Simulation summary

β-trisilicon tetranitride, Er dopant on a Si site (Er_Si), in the growth that favours it most / r2SCAN with HSE06 band edges / formation energy (EF = Eg/2) 2.84 eV
alpha-calcium pentafluoroaluminate, Si dopant on an Al site (Si_Al), in the growth that favours it most / r2SCAN with HSE06 band edges / formation energy (EF = Eg/2) -0.39 eV
monoclinic Ca₂V₂O₇ (calcium pyrovanadate) [C2/m], Si dopant on a vanadium site (Si_V), in the growth that favours it most / r2SCAN with HSE06 band edges (remark: further charges may be stable) / formation energy (EF = Eg/2) 1.14 eV
trigonal Cd₂Na₁₄O₉ [P-3], Na-on-Cd antisite (Na_Cd), in the growth that favours it most / r2SCAN with HSE06 band edges (remark: further charges may be stable) / formation energy (EF = Eg/2) 0.62 eV
CuNb3O8 [P21/c], Ti on Nb's site, site 4e at 0.49 0.24 0.33, in the growth that favours it most / r2SCAN with HSE06 band edges (remark: further charges may be stable) / formation energy (EF = Eg/2) -0.41 eV
trigonal MgO₅Zn₄ [P3m1], interstitial H atom (Hᵢ), in the growth that favours it most / r2SCAN with HSE06 band edges / formation energy (EF = Eg/2) 0.64 eV
monoclinic O₆SbScSr₂, Co dopant on a Sc site (Co_Sc), in the growth that favours it most / r2SCAN with HSE06 band edges (remark: further charges may be stable) / formation energy (EF = Eg/2) -0.02 eV
orthorhombic scandium tungstate, F dopant on an O site (F_O), site 8d at 0.17 0.36 0.2, in the growth that favours it most / r2SCAN with HSE06 band edges / formation energy (EF = Eg/2) 0.62 eV
monoclinic BaN₁₀Si₇ [Pc], P dopant on a Si site (P_Si), site 2a at 0.42 0.03 0.34, in the growth that favours it most / r2SCAN with HSE06 band edges / formation energy (EF = Eg/2) 0.69 eV
tetragonal Sr₂GaTaO₆ (strontium gallium tantalate) [I4/m], W dopant on a Ta site (W_Ta), in the growth that favours it most / r2SCAN with HSE06 band edges (remark: further charges may be stable) / formation energy (EF = Eg/2) -0.52 eV
zeta-diniobium pentoxide, Ta dopant on a Nb site (Ta_Nb), in the growth that favours it most / r2SCAN with HSE06 band edges (remark: further charges may be stable) / formation energy (EF = Eg/2) 0.01 eV
monoclinic CuNbO₃ [P2₁/c], Mg dopant on a Cu site (Mg_Cu), in the growth that favours it most / r2SCAN with HSE06 band edges (remark: further charges may be stable) / formation energy (EF = Eg/2) 0.51 eV
monoclinic La₂Zr₂O₇ (lanthanum zirconium oxide) [C2/m], Mn dopant on a Zr site (Mn_Zr), in the growth that favours it most / r2SCAN with HSE06 band edges / formation energy (EF = Eg/2) 1.51 eV
PX-phase lead(II) titanate, Cl dopant on an O site (Cl_O), site 8h at 0.26 0.55 0, in the growth that favours it most / r2SCAN with HSE06 band edges / formation energy (EF = Eg/2) 0.74 eV
rhombohedral dysprosium oxide fluoride, F-on-O antisite (F_O), in the growth that favours it most / r2SCAN with HSE06 band edges / formation energy (EF = Eg/2) -1.52 eV
zinc blende indium monophosphide [F-43m], interstitial Mn atom (Mnᵢ), in the growth that favours it most / r2SCAN+rVV10 with HSE06 band edges (remark: further charges may be stable) / formation energy (EF = Eg/2) 1.24 eV
β-dialuminium titanium pentaoxide, Nb dopant on a Ti site (Nb_Ti), in the growth that favours it most / r2SCAN with HSE06 band edges (remark: further charges may be stable) / formation energy (EF = Eg/2) -0.64 eV
monoclinic CdSO₄·H₂O [P2₁/c], Li dopant on a Cd site (Li_Cd), in the growth that favours it most / r2SCAN with HSE06 band edges (remark: further charges may be stable) / formation energy (EF = Eg/2) 0.14 eV
orthorhombic lanthanum yttriate, Mg dopant on an Y site (Mg_Y), in the growth that favours it most / r2SCAN with HSE06 band edges / formation energy (EF = Eg/2) -0.38 eV
hexagonal AsBBa₃O₃ [P6₃/mmc], Se dopant on an As site (Se_As), in the growth that favours it most / r2SCAN with HSE06 band edges (remark: further charges may be stable) / formation energy (EF = Eg/2) -0.18 eV
hexagonal BBi₃O₉Te [P6₃], Co dopant on a Te site (Co_Te), in the growth that favours it most / r2SCAN with HSE06 band edges (remark: further charges may be stable) / formation energy (EF = Eg/2) 1.29 eV
monoclinic FO₄PZr [C2/c], Nb dopant on a Zr site (Nb_Zr), in the growth that favours it most / r2SCAN with HSE06 band edges / formation energy (EF = Eg/2) 0.12 eV
rhombohedral SrTiO₃ (strontium titanium trioxide) [R-3c], Eu dopant on a Sr site (Eu_Sr), in the growth that favours it most / r2SCAN with HSE06 band edges (remark: By its imaginary polar vibration the perfect crystal would distort at 0 K, and these numbers are for the undistorted form) / formation energy (EF = Eg/2) -0.45 eV
orthorhombic Ba₂O₃Sr [Immm], Cr dopant on a Sr site (Cr_Sr), in the growth that favours it most / r2SCAN with HSE06 band edges / formation energy (EF = Eg/2) 0.33 eV